rhombohedral La₃Y₂(0001) slab (R3̄m), thickness t = 14.6 Å | r²SCAN | γ_surf: 0.72 J m-2
hexagonal FeGa₂Al₆(101̄0) slab (P6̄2m), thickness t = 6.1 Å | MS-B86bl | density of states within about 0.2 eV of the Fermi energy: 0.407 states/eV per atom | spin polarization P close to the Fermi level: -19.68 % | largest atomic spin magnetic moment: 1.301 Bohr magnetons